First-principles data

r2SCAN gives Cu₂Sn₃ in P6₃/mmc, No. 194 an unscreened plasma energy of the conduction electrons of 6.87 eV, a lowest unscreened intraband plasma energy over electric-field directions of 6.75 eV, an energy of the lowest plasmon mode of 13.84 eV, a LSPR quality factor −ε′/ε″ (λ = 633 nm) of 1.3, a fraction of incident sunlight absorbed by an opaque specimen of 20 % and a T_vis of a 10 nm film of 18 %. r2SCAN predicts that Ti₂CoPd in P4/mmm, No. 123 has an unscreened plasma energy of the conduction electrons of 4.06 eV, a lowest unscreened intraband plasma energy over electric-field directions of 2.45 eV, an energy of the lowest plasmon mode of 13.55 eV, a fraction of incident sunlight absorbed by an opaque specimen of 44 %, a T_vis of a 10 nm film of 32 % and a width of the hyperbolic region of 0.00 eV. r2SCAN gives Ba₄Bi₃MgO₁₂ in Im3̄m, No. 229 an unscreened plasma energy of the conduction electrons of 2.32 eV, an energy of the lowest plasmon mode of 1.05 eV, an interband threshold energy Eib of 2.30 eV, a width of the transparent region above the plasmon frequency of 1.26 eV, a fraction of incident sunlight absorbed by an opaque specimen of 80 % and a T_vis of a 10 nm film of 85 %. r2SCAN gives La₂RhAu in Amm2, No. 38 an unscreened plasma energy of the conduction electrons of 4.09 eV, a lowest unscreened intraband plasma energy over electric-field directions of 3.47 eV, an energy of the lowest plasmon mode of 11.29 eV, a LSPR quality factor −ε′/ε″ (λ = 633 nm) of 0.16, a fraction of incident sunlight absorbed by an opaque specimen of 43 % and a T_vis of a 10 nm film of 28 %. r2SCAN gives WNiRh in Imm2, No. 44 an unscreened plasma energy of the conduction electrons of 5.67 eV, a lowest unscreened intraband plasma energy over electric-field directions of 3.82 eV, a fraction of incident sunlight absorbed by an opaque specimen of 37 %, a T_vis of a 10 nm film of 12 %, a width of the hyperbolic region of 0.00 eV and a mean interband ε″ (800–2500 nm) of 36. r2SCAN gives TaNi₆Al in P4/mmm, No. 123 an unscreened plasma energy of the conduction electrons of 2.29 eV, a lowest unscreened intraband plasma energy over electric-field directions of 2.07 eV, an energy of the lowest plasmon mode of 18.85 eV, a LSPR quality factor −ε′/ε″ (λ = 633 nm) of 0.28, a fraction of incident sunlight absorbed by an opaque specimen of 37 % and a T_vis of a 10 nm film of 16 %. r2SCAN predicts that LaMnGa₃ in I4̄m2, No. 119 has an unscreened plasma energy of the conduction electrons of 3.63 eV, a lowest unscreened intraband plasma energy over electric-field directions of 3.50 eV, an energy of the lowest plasmon mode of 13.73 eV, a fraction of incident sunlight absorbed by an opaque specimen of 45 %, a T_vis of a 10 nm film of 21 % and a width of the hyperbolic region of 0.00 eV. r2SCAN gives Y4SeS3 in Pm-3m an unscreened plasma energy of the conduction electrons of 6.60 eV, an energy of the lowest plasmon mode of 2.99 eV, a width of the transparent region above the plasmon frequency of 0.00 eV, a LSPR quality factor −ε′/ε″ (λ = 633 nm) of 4.1, a fraction of incident sunlight absorbed by an opaque specimen of 22 % and a T_vis of a 10 nm film of 79 %. r2SCAN gives ScRhCuAu in Pmmm, No. 47 an unscreened plasma energy of the conduction electrons of 3.25 eV, a lowest unscreened intraband plasma energy over electric-field directions of 3.14 eV, an energy of the lowest plasmon mode of 11.71 eV, a fraction of incident sunlight absorbed by an opaque specimen of 40 %, a T_vis of a 10 nm film of 12 % and a width of the hyperbolic region of 0.00 eV. r2SCAN predicts that Ca₂Rh₃Ga in R3̄m, No. 166 has an unscreened plasma energy of the conduction electrons of 3.93 eV, a lowest unscreened intraband plasma energy over electric-field directions of 3.69 eV, an energy of the lowest plasmon mode of 8.92 eV, a LSPR quality factor −ε′/ε″ (λ = 633 nm) of 0.26, a fraction of incident sunlight absorbed by an opaque specimen of 37 % and a T_vis of a 10 nm film of 22 %. r2SCAN predicts that NaMo₃S₃ in P6₃/m, No. 176 has an unscreened plasma energy of the conduction electrons of 1.94 eV, a lowest unscreened intraband plasma energy over electric-field directions of 0.04 eV, an energy of the lowest plasmon mode of 0.85 eV, an interband threshold energy Eib of 1.92 eV, a width of the transparent region above the plasmon frequency of 1.08 eV and a fraction of incident sunlight absorbed by an opaque specimen of 63 %. r2SCAN gives ScPt₂Ga in P6₃/mmc, No. 194 an unscreened plasma energy of the conduction electrons of 4.79 eV, a lowest unscreened intraband plasma energy over electric-field directions of 3.80 eV, an energy of the lowest plasmon mode of 13.22 eV, a fraction of incident sunlight absorbed by an opaque specimen of 43 %, a T_vis of a 10 nm film of 31 % and a width of the hyperbolic region of 0.00 eV.